Calculated properties

Task: estimate the r2SCAN+rVV10 result for a free-standing (111) film of 5 cation layers cut from polar orthorhombic (Pca21) HfO2 (polar axis c, 1×2 cell, with 3 × (OH⁻ added on the positive face and H⁺ added on the negative face) per 90 Å² cell) (remark: not checked against measurements; includes the effect of the field from its faces' net charge).
Answer: excess stress per face along the cell's 7.11 Å edge (positive if tensile) 5.55 N/m, excess stress per face perpendicular to the cell's 7.11 Å edge (positive if tensile) 3.19 N/m and magnitude of the shear excess stress per face along the cell's 7.11 Å edge 0.41 N/m